Computed values

* YGaN2 [P-4m2]: PW91 compression modulus 122 GPa
* alpha-GeTe [R3m], +0.8% biaxial strain in the (0001) plane: r²SCAN computed minimum direct band gap 0.828 eV